C11H17NO3 (#1) was studied in rVV10 (remark: doubtful: the cell isn't fully relaxed), where its harmonic mean of the directional hole effective masses equals 4.475 m_0.
Within MS2, Pb2InNbO6 (Fm-3m) (remark: doubtful) is found to have a harmonic mean of the directional hole effective masses of 1.614 m_0.
Within r²SCAN+D3(BJ), C4Cl6Ge2O4Ru (P21/c) (at 3 GPa) (remark: doubtful) is found to have a harmonic mean of the directional hole effective masses of 3.203 m_0.
Within TASK, K1 O2 Ta1 (#160) is found to have a harmonic mean of the directional hole effective masses of 0.613 m_0.